Calculated properties

Calculations on RbIF [I4/mmm] with LDA yield a hole effective mass (harmonic mean over directions) of 0.991 m_0.
With r²SCAN, we obtain for Sr2SnO4 [P21/c] (+1.6% uniaxial strain along [010], other dimensions held) (remark: doubtful) a hole effective mass (harmonic mean over directions) of 3.708 m_0.
Calculations on WIn6O12 [R-3] (+2.4% biaxial strain parallel to (10-10)) with GGA-PBEsol (remark: doubtful) yield a hole effective mass (harmonic mean over directions) of 4.437 m_0.
Calculations on MgSe [R-3m] with r2SCAN+D3(BJ) yield a hole effective mass (harmonic mean over directions) of 0.919 m_0.
Calculations on Ga2AlAg3S6 [P31c] (uniaxial strain ε = +1.6% along [11-20]) with SG4 yield a hole effective mass (harmonic mean over directions) of 0.616 m_0.
Calculations on LaBaO2Br [I4mm] with TASK yield a hole effective mass (harmonic mean over directions) of 3.320 m_0.
Calculations on SrPbSn2O6 [I-42m] (+3% biaxial strain in the (100) plane) with GGA-PBEsol yield a hole effective mass (harmonic mean over directions) of 1.150 m_0, a median of the optical transition energies of 6.228 eV and an average in-plane stress (tensile positive) of 7.275 GPa.
Calculations on ordered HgSe0.75S0.25 [P-1] with r2SCAN+D3(BJ) yield a hole effective mass (harmonic mean over directions) of 0.693 m_0, a median of the optical transition energies of 4.368 eV and a relative energy vs. Pm ordering of -0.404 meV per atom.
With LDA, we obtain for rubidium tetrachloroaurate(III) [C2/c] (remark: doubtful) a hole effective mass (harmonic mean over directions) of 3.052 m_0.
Calculations on InHg2RbTe4 [I222] with LDA (remark: doubtful) yield a hole effective mass (harmonic mean over directions) of 0.774 m_0.
Calculations on CuPN2 [I-42d] (+0.8% biaxial strain in the (100) plane) with r²SCAN (remark: doubtful) yield a hole effective mass (harmonic mean over directions) of 2.027 m_0.
Calculations on C34H44 [P-1] (under an applied pressure of 1.5 GPa) with r2SCAN+D3(BJ) (remark: doubtful) yield a hole effective mass (harmonic mean over directions) of 5.289 m_0.